Calculated properties

Task: estimate the DFT (PBEsol) result for a neutral native aluminum interstitial in CuAlGe (space group F-43m, No. 216) (24-atom cell, chemical potentials of the pure elements).
Answer: formation energy 1.9 eV

Q: What does r2SCAN+SOC give for the (010) Sr2PdAg surface (space group P21/m, No. 11) (4.6 Å thick) (remark: doubtful)?
A: The electronic density of states near the Fermi level (within about 0.2 eV) is 0.625 states/eV per atom.

Q: What does DFT (PBEsol) give for AuCu2In4 (space group C2/m)?
A: The bulk modulus B is 81 GPa.

Task: estimate the r2SCAN+rVV10 result for PbZnSe2 (space group P63mc, No. 186).
Answer: unit-cell edge length a 4.040 Å and c 15.26 Å

Task: estimate the DFT (r2SCAN) result for strontium on the hafnium site in Co2HfSi2 (space group I4/mmm, No. 139) (1 out of 5).
Answer: unit-cell edge length a 3.756 Å, c 9.579 Å, mean distance between the dopant and its 16 nearest neighbours 3.001 Å and ΔV/V (per-atom volumes) 3.411 %

Task: estimate the DFT (r2SCAN) result for a neutral vacant chromium site in CrNi7 (space group P4/mmm, No. 123) (32 atoms/cell).
Answer: electronic density of states near the Fermi level (within about 0.4 eV) 1.238 states/eV per atom, spin polarization ratio near the Fermi energy -33.49 %, total spin magnetic moment of the cell 25.27 μ_B and largest atomic spin magnetic moment 2.559 μ_B

Q: What does DFT (r2SCAN) give for the (001) surface of BaSn2O3 (space group Imma) (5.1 Å film)?
A: The electron affinity is 2.7 eV.

Task: estimate the DFT (PBEsol) result for the (11-20) LaAuO surface (space group R-3m, No. 166) (6.1 Å thick).
Answer: computed smallest valence-to-conduction band gap at the same k-point 1.038 eV

Q: What does r2SCAN+SOC give for the (11-20) PdCuSn2 surface (space group P-3m1, No. 164) (6.1 Å thick)?
A: The E_vac − E_F is 4.2 eV.

Q: What does r2SCAN+D4 give for the (100) Fr4OCl2 surface (space group I4/mmm, No. 139) (8.7 Å thick)?
A: The computed electronic band gap is 0.4 eV.

Task: estimate the DFT (r2SCAN) result for a (10-10) slab of Ba2LaAg6 (film thickness ca. 7 Å, Miller–Bravais indices {11-20} in the hexagonal parent, Au substitution at the outermost Ag positions).
Answer: computed electronic band gap 0.0 eV

Task: estimate the DD-r2SCANH result for a neutral vacant lithium site in LiScTi2O6 (space group Pmc21, No. 26) (40 atoms/cell) (remark: doubtful).
Answer: computed maximum gap around the Fermi energy 2.521 eV

Task: estimate the DFT (r2SCAN) result for the (11-20) La2PdCuGe2 surface (space group P-6m2, No. 187) (6.4 Å thick).
Answer: surface energy per unit area 1.3 J/m^2

Q: What does HSE06@PBE give for Mg2SnGeN4 (space group Pc, No. 7)?
A: The computed maximum gap around the Fermi energy is 3.006 eV and the computed energy separation between the highest filled and lowest empty states is 3.006 eV.

Q: What does hybrid DFT (HSE06) give for Mg3La3AuIn2 (space group P-62m) (remark: doubtful: it includes the strain energy of another functional's geometry)?
A: The heat of formation is -0.6 eV/atom.

Q: What does DFT (r2SCAN) give for sodium on the molybdenum site (6-fold site) in beta′-MoO3 (1 out of 8)?
A: The total spin magnetic moment of the cell is 5 μ_B and the largest atomic spin magnetic moment is 1.372 μ_B.

Task: estimate the DFT (r2SCAN) result for a neutral aluminum antisite on the ruthenium site (next to 8 Al) in TiRu3Al2 (space group P4/mmm, No. 123) (24 atoms/cell).
Answer: average outward breathing displacement of the defect's nearest neighbours 0.118 Å and maximum change in position of a host atom 0.145 Å

Task: estimate the GFN1-xTB (tight binding) result for Nb3WS8 (space group R-3m, No. 166) (remark: doubtful: it includes the strain energy of another functional's geometry).
Answer: E_mix (ref. NbS2 and WS2, both R-3m) -32.13 meV/atom

Task: estimate the hybrid DFT (HSE06) result for Pd4Bi3 (space group I4/mmm, No. 139) (remark: doubtful: it includes the strain energy of another functional's geometry).
Answer: heat of formation -0.4 eV/atom

Q: What does DFT (LDA) give for the (001) α-cristobalite BeF2 surface (space group P41212, No. 92) (8.3 Å thick)?
A: The electron affinity is 3.0 eV.

Q: What does DFT (PBEsol) give for a neutral Ca-on-Rb antisite in RbCaCl3 (space group R3c) (40-atom cell, from the pure elements)?
A: The formation energy is 1.7 eV.

Q: What does DFT (r2SCAN) give for the (010) Ba4Sr2Ca3 surface (space group C2/m, No. 12) (7.0 Å thick)?
A: The mean NN distance is 4.112 Å, the film thickness measured between the outermost atomic centers is 5.774 Å and the minimum nearest-neighbour distance is 4.036 Å.

Task: estimate the DFT (r2SCAN) result for HfPdCu (space group I4mm, No. 107).
Answer: unit-cell edge length a 3.379 Å, c 8.358 Å, theoretical density 12.13 g/cm3, mean NN distance 2.764 Å and minimum nearest-neighbour distance 2.763 Å

Task: estimate the vdW-DF3-opt2 result for La4Ni3Sb8 (space group P-4m2, No. 115).
Answer: electronic density of states near the Fermi level (within about 0.4 eV) 0.571 states/eV per atom